r²SCAN+rVV10 predicts that monoclinic Cs₆Au₃I₂Br in C2/m, #12 has an average partial charge on cesium by Bader partitioning of 0.80 e, an average partial charge on gold by Bader partitioning of -0.79 e, an average partial charge on iodine by Bader partitioning of -0.80 e and an average partial charge on bromine by Bader partitioning of -0.84 e.
r2SCAN meta-GGA predicts that tetragonal barium ruthenium germanide BaRuGe₃ in I4mm, #107 has an average partial charge on barium by Bader partitioning of 1.22 e, an average partial charge on ruthenium by Bader partitioning of -0.62 e and an average partial charge on germanium by Bader partitioning of -0.20 e.
r²SCAN+rVV10 gives monoclinic francium zinc iodide Fr₂Zn₃I₈ in Cm, #8 an average partial charge on francium by Bader partitioning of 0.85 e, an average partial charge on zinc by Bader partitioning of 0.79 e and an average partial charge on iodine by Bader partitioning of -0.51 e.
r²SCAN+rVV10 predicts that orthorhombic strontium copper chromium telluride SrCuCrTe₃ in Cmcm, #63 has an average partial charge on strontium by Bader partitioning of 1.47 e, an average partial charge on copper by Bader partitioning of 0.15 e, an average partial charge on chromium by Bader partitioning of 1.04 e and an average partial charge on tellurium by Bader partitioning of -0.89 e.
r2SCAN meta-GGA gives cubic intermetallic LaCu in Pm3̄m, #221 an average partial charge on lanthanum by Bader partitioning of 1.21 e and an average partial charge on copper by Bader partitioning of -1.21 e.
r2SCAN meta-GGA predicts that full-Heusler YPd₂Sn has an average partial charge on yttrium by Bader partitioning of 1.72 e, an average partial charge on palladium by Bader partitioning of -0.87 e and an average partial charge on tin by Bader partitioning of 0.02 e.
r2SCAN meta-GGA gives tetragonal calcium titanium oxide Ca₃Ti₂O₇ in I4/mmm, #139 an average partial charge on calcium by Bader partitioning of 1.61 e, an average partial charge on titanium by Bader partitioning of 2.34 e and an average partial charge on oxygen by Bader partitioning of -1.36 e.
r²SCAN+rVV10 predicts that monoclinic palladium uranium chloride PdUCl₆ in C2/m, #12 has an average partial charge on palladium by Bader partitioning of 0.61 e, an average partial charge on uranium by Bader partitioning of 2.44 e and an average partial charge on chlorine by Bader partitioning of -0.51 e.
r²SCAN+U+rVV10 predicts that lishizhenite (ZnFe₂(SO₄)₄·14H₂O) has an average partial charge on zinc by Bader partitioning of 1.47 e, an average partial charge on iron by Bader partitioning of 2.06 e, an average partial charge on hydrogen by Bader partitioning of 0.65 e, an average partial charge on sulfur by Bader partitioning of 4.09 e and an average partial charge on oxygen by Bader partitioning of -1.34 e.
r²SCAN+rVV10 gives monoclinic La₄PNTe₂ in P2/m, #10 an average partial charge on lanthanum by Bader partitioning of 1.57 e, an average partial charge on phosphorus by Bader partitioning of -1.86 e, an average partial charge on nitrogen by Bader partitioning of -1.87 e and an average partial charge on tellurium by Bader partitioning of -1.28 e.
r²SCAN+U gives Ce5Zr2O12 in C2/m an average partial charge on cerium by Bader partitioning of 2.22 e, an average partial charge on zirconium by Bader partitioning of 2.60 e and an average partial charge on oxygen by Bader partitioning of -1.36 e.
r2SCAN meta-GGA predicts that hexagonal scandium bismuth arsenide Sc₂BiAs in P6₃/mmc, #194 has an average partial charge on scandium by Bader partitioning of 1.60 e, an average partial charge on bismuth by Bader partitioning of -1.42 e and an average partial charge on arsenic by Bader partitioning of -1.79 e.